DFT results

Compound & Symmetry & Case & Functional & Remark & Result \\
\hline
gas-phase abstraction Pt(CH3)3Cp + H → Pt(CH2)(CH3)2Cp + H2 & - & - & ωB97M-V//ωB97X-D3(BJ) & this method missed its lab check on transition metals' reaction enthalpies & Gibbs free energy of reaction at 100 °C and 1 bar -22.3 kJ mol⁻¹; Gibbs free energy of reaction at 200 °C and 1 bar -25.3 kJ mol⁻¹; Gibbs free energy of reaction at 300 °C and 1 bar -28.5 kJ mol⁻¹; Gibbs free energy of reaction at 400 °C and 1 bar -31.8 kJ mol⁻¹ \\
V_N–F complex near the Si$_3$N$_4$/polar GaN interface & - & 1.4 Å into the GaN from its (0001) gallium-face interface with Si$_3$N$_4$ (interface 1) & HSE06 & one site in one model; not checked against measurements & energy change upon passivation, with atoms supplied by or released as F$_2$ molecules and the Fermi energy at the center of the GaN bandgap (negative when exothermic) -4.15 eV; defect passivation reaction energy from HF evolving 1/2 H$_2$, exothermic negative, E$_F$ at midgap of GaN -1.25 eV \\
SiH2I2 adsorbed on Si-terminated IrSi(011) (axes b < a < c) precovered with 8.9 Cl per nm² & - & 1.57 nm² cell & rev-vdW-DF2 & this method missed its lab check on clean surfaces; it may split as it lands; an adsorbed state may be short-lived; it binds differently on the clean surface & change in E$_{ads}$ with respect to the pristine surface (positive = less strongly bound) 0.32 eV \\
diamond cubic silicon & Fd-3m & nickel interstitial neighboring substitutional nitrogen (Ni$_\text{i}$–N$_\text{Si}$), spin magnetic moments of 1 and 0 μB in charge states 0 and -1, respectively & HSE06 & such values missed their lab check & relaxation energy in charge state 0, from the equilibrium geometry of charge state -1 0.13 eV; S$_{HR}$ in charge state 0, from the geometry of charge state -1 6.3; effective harmonic phonon energy of the q = 0 potential energy curve in the 0/-1 configuration coordinate diagram 20 meV; relaxation energy in charge state -1, from the equilibrium geometry of charge state 0 0.14 eV; S$_{HR}$ in charge state -1, from the geometry of charge state 0 6.7; effective harmonic phonon energy of the q = -1 potential energy curve in the 0/-1 configuration coordinate diagram 21 meV \\
*CH$_2$C(O)O → *CHC(O)O + *H over Rh(100) & - & - & RPBE//rev-vdW-DF2 & - & E$_{TS}$ − E$_{IS}$, with the adsorbed reactant as initial state 0.65 eV \\
wurtzite gallium nitride & P6$_3$mc & nitrogen vacancy neighboring arsenic substituting for nitrogen (V$_\text{N}$–As$_\text{N}$), total magnetization (μB): 0 for q = +3, 1 for q = +2, metastable minimum for q = +2 & DD-r2SCAN & one charge is never the lowest (negative U); such barriers missed their lab check, and real ones can be far lower & Marcus-theory energy barrier to electron capture, initial charge +3 1.17 eV; classical activation energy for hole capture at charge +2, from the CC diagram 0.00 eV; Marcus hole-capture barrier, q = +2 0.00 eV \\
rhodium silicide & Pnma & palladium diffusion via vacancies, substitutional on the Rh site, paired with a Rh vacancy, b < a < c setting, chemical potentials limited by the elemental phases or spontaneous vacancy formation, competing compounds neglected & RPBE on r2SCAN geometries & the same calculation in r2SCAN missed its lab check; an upper bound; diffusion in real samples may be far faster & activation energy of diffusion with equilibrium vacancies, Rh-rich 5.29 eV; activation energy of diffusion with equilibrium vacancies, Si-rich 3.71 eV \\
α-AlF$_3$(01-12), 5c site & - & ligand transfer F* + CCl4 → Cl* + CFCl3, which hands Cl to a top Al atom (originally bonded to 5 F), periodic surface cell, 1.92 nm² in area & r2SCAN+rVV10 & not checked against measurements; the ligand ends on another atom & ΔE$_r$ from isolated reactants to desorbed products 0.09 eV; ΔE$_{des}$ of the gaseous product 0.30 eV \\